At the r2SCAN+rVV10 level, the Fe2Zn(103) surface [I4/mmm] shows a surface energy per unit area of 2.23 J/m2.